Calculated properties

Task: estimate the HSE06 result for SrMoF6 (C2/m).
Answer: calculated minimum vertical gap between the valence and conduction bands 2.30 eV

Q: What does HSE06 give for rhombohedral ZrCe<sub>3</sub>Rb<sub>3</sub>Se<sub>8</sub> (R-3m)?
A: The calculated energy gap is 2.42 eV.

Task: estimate the r2SCAN result for tetragonal Ni<sub>2</sub>Y<sub>5</sub>Sb (I4/mcm).
Answer: reflectivity at 450 nm 43 %, reflectivity at 550 nm 49 %, reflectivity at 633 nm 53 % and reflectivity at 650 nm 53 %

Task: estimate the r2SCAN result for hexagonal Y<sub>3</sub>C<sub>2</sub>Sb (P6<sub>3</sub>/mmc).
Answer: unscreened Drude ħω_p 4.11 eV, minimum principal-axis bare plasma energy ħω_p,min 0.98 eV, lowest plasmon energy 13.89 eV, solar absorptance α<sub>s</sub> (opaque) 52 %, T<sub>vis</sub> of a 10 nm film 38 % and width of the energy range where the principal components of Re ε differ in sign 0.23 eV